LAK run on O_i in an a-Al2O3 stack with TaN(001) electrodes on both sides, 1.8 Å from the outermost atomic plane of the electrode at interface 2, 8.0×10¹³ cm⁻² (remark: one site in one model; another form of the defect shifts it differently; only its sign was checked against measurements) finished: electron barrier shift (positive for an increase in effective work function) = 0.05 eV
DFT-r2SCAN run on interstitial oxygen in a stack of amorphous Al2O3 sandwiched between Mo(110) electrodes, in the electrode, 3.3 Å from interface 1, 8.9×10¹³ cm⁻² (remark: one site in one model; only its sign was checked against measurements) finished: electron barrier shift (positive for an increase in effective work function) = -0.05 eV
DFT-r2SCAN run on N on O's site in a stack of amorphous ZrO2 between TiN(001) electrodes, 2.1 Å from the electrode's outer plane at interface 1, at a site bonded to 1 Ti + 3 Zr, 8.6×10¹³ per cm² (remark: one site in one model; includes another atom's leaving its site; includes a wider rearrangement of the stack; another form of the defect shifts it differently; the oxide holds a little charge at the Fermi level; only its sign was checked against measurements) finished: electron barrier shift (positive for an increase in effective work function) = -0.16 eV
DFT-PBEsol run on O vacancy in monoclinic HfO2(010) stack with TiN(001) electrodes and 7.5 extra O per nm², 1.6 Å from the outermost atomic plane of the electrode at interface 1, coordinated by 1 Hf and 1 Ti, 9.4×10¹³ cm⁻² (remark: one site in one model; only metastable here; only its sign was checked against measurements) finished: electron barrier shift (positive for an increase in effective work function) = -0.19 eV
DFT-r2SCAN run on H_O in the TaC(001)/m-HfO2(001)/TaC(001) stack, 1.9 Å from the outermost atomic plane of the electrode at interface 1, coordinated by 2 Hf and 1 Ta, 7.5×10¹³ cm⁻² (remark: one site in one model; includes another atom's leaving its site; includes a wider rearrangement of the stack; only its sign was checked against measurements) finished: electron barrier shift (positive for an increase in effective work function) = -0.01 eV
DFT-r2SCAN run on La_Ti in the Ti3AlC(001)/m-HfO2(001)/Ti3AlC(001) stack, in the outermost electrode layer at interface 1, site coordinated by 4 Al, 1 C and 1 O, areal density 7.5×10¹³ cm⁻² (remark: one site in one model; only its sign was checked against measurements) finished: electron barrier shift (positive for an increase in effective work function) = 0.11 eV
DFT-PBEsol run on interstitial hydrogen in a monoclinic HfO2(010) stack between Pt(111) electrodes, in the electrode, 3.8 Å from interface 1, 9.4×10¹³ cm⁻² (remark: one site in one model; only metastable here; only its sign was checked against measurements) finished: electron barrier shift (positive for an increase in effective work function) = 0.02 eV
LAK run on Ti vacancy in a stack of orthorhombic Hf0.5Zr0.5O2 between TiN(111) electrodes with 5.6 more O per nm², in the electrode, 2.3 Å from interface 1, coordinated by 6 N, 6.3×10¹³ cm⁻² (remark: one site in one model; the oxide holds a little charge at the Fermi level; only its sign was checked against measurements) finished: electron barrier shift (positive for an increase in effective work function) = 0.02 eV